Q: What does LAK on r²SCAN geometries give for a Zn atom (bonded to 4 O at 1.94 to 2.02 Å) in amorphous InGaZnO4 (cooled at 270 K/ps) (defect-free, quenched sample 6) (remark: such values missed their lab check; a learned potential made the glass; the sign means little, as η is near 1)?
A: The ⁶⁷Zn C_Q is -18.6 MHz.